Computed values

Nb<sub>2</sub>Co<sub>3</sub>Cu (010) surface (Ama2, no. 40), film 4.1 angstroms in thickness | r²SCAN | E<sub>vac</sub> − E<sub>F</sub>: 4.04 eV
germanium(II) telluride (110) surface (P4/m, no. 83), film 13.8 angstroms in thickness | LDA | E<sub>vac</sub> − E<sub>F</sub>: 4.66 eV [observed: GeTe (R3m): work function 4.8 eV (2e+20 carriers per cm³, p-type, from Al-Al2O3-GeTe junction, tunnelling)]
WCrB<sub>2</sub> (110) surface (I4<sub>1</sub>md, no. 109), film 4.3 angstroms in thickness | PBEsol | E<sub>vac</sub> − E<sub>F</sub>: 4.94 eV
Pt3Te8 (R-3), (0001) surface, 10.8 Å film | HSE06 | E<sub>vac</sub> − E<sub>F</sub>: 4.80 eV
TaRuCu<sub>2</sub> (100) surface (I4/mmm, no. 139), film 7.3 angstroms in thickness | N12 | E<sub>vac</sub> − E<sub>F</sub>: 4.24 eV
KIrS2 (R-3m), (11-20) surface, 5.6 Å film | optB86b-vdW | E<sub>vac</sub> − E<sub>F</sub>: 3.63 eV
Ga2AlN2As (Imm2), (100) surface, 5.1 Å film | PBEsol | E<sub>vac</sub> − E<sub>F</sub>: 4.26 eV
Y<sub>4</sub>Sc<sub>3</sub> (101) surface (I4/mmm, no. 139), film 3.4 angstroms in thickness | vdW-DF | E<sub>vac</sub> − E<sub>F</sub>: 2.18 eV
BaHg<sub>2</sub> (110) surface (Imma, no. 74), film 4.3 angstroms in thickness | WC | E<sub>vac</sub> − E<sub>F</sub>: 1.10 eV
Y<sub>4</sub>InSnC<sub>2</sub> (11-20) surface (P-6m2, no. 187), film 8.9 angstroms in thickness | PBEsol | E<sub>vac</sub> − E<sub>F</sub>: 2.72 eV
FePt4 (I4/m), (100) surface, 12.2 Å film | HSE12s | E<sub>vac</sub> − E<sub>F</sub>: 5.04 eV
Mg<sub>2</sub>Au<sub>2</sub>Ag<sub>3</sub> (001) surface (C2/m, no. 12), film 12.9 angstroms in thickness | PBEsol | E<sub>vac</sub> − E<sub>F</sub>: 4.24 eV
MgZr<sub>5</sub>Zn<sub>4</sub> (101) surface (P4/mmm, no. 123), film 13.0 angstroms in thickness | AM05 | E<sub>vac</sub> − E<sub>F</sub>: 3.17 eV
VAu8 (I4/mmm), (001) surface, 8.0 Å film | HSE12s (remark: not the ground state) | E<sub>vac</sub> − E<sub>F</sub>: 4.55 eV
Au<sub>2</sub>GeBi<sub>2</sub> (100) surface (P-1, no. 2), film 7.9 angstroms in thickness | r²SCAN | E<sub>vac</sub> − E<sub>F</sub>: 4.16 eV
Au<sub>4</sub>Ag<sub>3</sub>Sn<sub>2</sub> (100) surface (C2/m, no. 12), film 17.5 angstroms in thickness | SG4 | E<sub>vac</sub> − E<sub>F</sub>: 4.26 eV